Computed values

Calculations on YHfNbO6 [P-31c] with r²SCAN yield an average electron effective mass of 1.62 m_0. With LDA, we obtain for Mg2Cd3S4Te [R3m] (remark: doubtful: the gap is so narrow that the bands may be inverted) an average electron effective mass of 0.13 m_0. Calculations on RbLi2ScAs2 [P-3m1] with LDA yield an average electron effective mass of 0.59 m_0. Calculations on YBiO4 [C2/c] with HSE06 yield an average electron effective mass of 0.38 m_0. Calculations on NaLaOsH6 [F-43m] with HSE06 yield an average electron effective mass of 0.74 m_0. Calculations on Ba3STe2 [P-3m1] with GLLB-SC yield an average electron effective mass of 0.41 m_0. Calculations on MgZn3S2Te2 [R3m] with HSE06 yield an average electron effective mass of 0.19 m_0. With GGA-PBEsol, we obtain for LiCuGa2Se3S [P1] an average electron effective mass of 0.14 m_0. Calculations on SrCuBiTe3 [P21/m] with AK13 yield an average electron effective mass of 0.50 m_0. Calculations on K2MnCl4Br2 [I4/mmm] with LDA yield an average electron effective mass of 0.54 m_0. Calculations on AgInSiSe4 [I-4] with r²SCAN yield an average electron effective mass of 0.20 m_0. Calculations on Bi3AsS2Se4 [Cm] with r²SCAN+D3(BJ) yield an average electron effective mass of 0.28 m_0. Calculations on PbGe2F6 [C2/m] with r²SCAN yield an average electron effective mass of 0.79 m_0. With GGA-PBEsol, we obtain for RaSrPd2O6 [P3m1] an average electron effective mass of 3.22 m_0. With r²SCAN, we obtain for Al3GaTiO8 [Cm] (remark: doubtful) an average electron effective mass of 2.11 m_0. With HSEsol+SOC, we obtain for ordered Sr0.8Ca0.2O [I4/m] (remark: doubtful) an average electron effective mass of 0.51 m_0. Calculations on MgZn3Se3Te [P3m1] with WC yield an average electron effective mass of 0.10 m_0. Calculations on Al6BAs7 [R3m] with HSE06 yield an average electron effective mass of 0.14 m_0. With HSE06, we obtain for YSbV2O8 [I-4m2] (remark: doubtful) an average electron effective mass of 1.42 m_0. Calculations on Cs2TeCl2Br4 [I4/mmm] with r²SCAN yield an average electron effective mass of 0.52 m_0. With LDA, we obtain for Ac2SH4 [R-3m] an average electron effective mass of 0.56 m_0. Calculations on Ga4P2AsSb [P-4m2] with GGA-PBEsol yield an average electron effective mass of 0.05 m_0. Calculations on Au3NbSeTe3 [R3m] with GGA-PBEsol yield an average electron effective mass of 0.53 m_0. With LDA, we obtain for CaH2CdO2Cl2 [P3m1] an average electron effective mass of 0.43 m_0.